First-principles data

Formula & Theory & Remark & Result \\
\hline
NbSi on amorphous HfSiO4 & r²SCAN & a learned potential made the glass; this method failed a lab check: effective work function on HfO₂ & effective work function 4.24 eV \\
amorphous SiO$_2$–AuZr interface & r²SCAN & a learned potential made the glass & effective work function 3.88 eV; work function of the parted electrode 3.80 eV; unrelaxed work of separation 1.68 J/m² \\
Ta3Mo on amorphous SiO2 & r²SCAN & a learned potential made the glass & effective work function 3.98 eV; work function of the parted electrode 3.85 eV; unrelaxed work of separation 2.28 J/m² \\
amorphous HfO$_2$–Fe$_3$Ca interface & r²SCAN & a learned potential made the glass; this method failed a lab check: effective work function on HfO₂ & effective work function 3.35 eV \\
amorphous HfO$_2$–BaCd interface & r²SCAN & a learned potential made the glass; this method failed a lab check: effective work function on HfO₂ & effective work function 3.18 eV \\
amorphous ZrO$_2$–PbW interface & r²SCAN & a learned potential made the glass; this method failed a lab check: effective work function on HfO₂ & effective work function 4.21 eV \\
amorphous HfO$_2$–In$_3$Au interface & r²SCAN & a learned potential made the glass; this method failed a lab check: effective work function on HfO₂ & effective work function 4.00 eV \\
amorphous SiO$_2$–Pt$_3$Y interface & r²SCAN & a learned potential made the glass & effective work function 4.05 eV; work function of the parted electrode 3.73 eV; unrelaxed work of separation 0.974 J/m² \\